Simulation summary

| Compound | Symmetry | Functional | La-5d N(EF) per eV per La atom | La-4f N(EF) per eV per La atom | Zn-3d N(EF) per eV per Zn atom | Sn-5s N(EF) per eV per Sn atom | Sn-5p N(EF) per eV per Sn atom |
|---|---|---|---|---|---|---|---|
| La5ZnSn3 | P6_3/mcm | DFT-r2SCAN | 0.98 | 0.091 | 0.005 | 0.015 | 0.19 |